PBE+D3 run on Al5Ga2InN8 (P-42m), Al-site Cd (site 2 of 2), 1 out of 10 finished: calculated widest band gap in the vicinity of the Fermi level = 1.835 eV, calculated energy separation between the highest filled and lowest empty states = 0.000 eV
r2SCAN meta-GGA run on ordered PbSe0.25Te0.75 (P4/mmm), Te-site Sb (site 2 of 2), 8.33% Sb doping (remark: doubtful: the moment doesn't fit the electron count, so bands are partly filled on this k-mesh) finished: calculated widest band gap in the vicinity of the Fermi level = 0.336 eV, calculated energy separation between the highest filled and lowest empty states = 0.000 eV
r²SCAN+D3(BJ)-ATM run on PdLi2O2 (Immm), O-site N, 4.17% N doping finished: calculated widest band gap in the vicinity of the Fermi level = 1.032 eV, calculated energy separation between the highest filled and lowest empty states = 1.032 eV
HSE06 hybrid DFT run on Sb4SSe5, neutral Se vacancy (site 2 of 3) in a sheet, 20-atom cell finished: calculated widest band gap in the vicinity of the Fermi level = 0.571 eV, calculated energy separation between the highest filled and lowest empty states = 0.571 eV